The (0 0 1) surface plane of AgSrTe3V in P2_1/m (9.4 Å film) was studied in r2SCAN meta-GGA, where its electronic density of states near the Fermi level (within about 0.2 eV) equals 0.392 states/eV per atom, its spin polarisation of the electronic states near the Fermi level equals 99.81 % and its maximum atom-resolved spin moment equals 2.303 Bohr magnetons.
Within optPBE-vdW, the (0 1 0) surface plane of Co2Ni3Pt in Amm2 (5.1 Å film) is found to have a total magnetic moment per atom of 1.04 Bohr magnetons per atom.
A neutral Br vacancy (4-fold site) in Rb2NaScBr6 in I4/m (30-atom cell) was studied in HSE06 hybrid DFT, where its computed maximum bandgap in the neighbourhood of the Fermi energy equals 3.838 eV, its computed E_LUMO − E_HOMO equals 0.048 eV, its total magnetic moment per cell equals 1 Bohr magnetons and its maximum atom-resolved spin moment equals 0.690 Bohr magnetons.
Within N12-SX, the (010) surface of Sc4S5Se in C2/m (7.4 Å film) is found to have a computed energy band gap of 2.47 eV.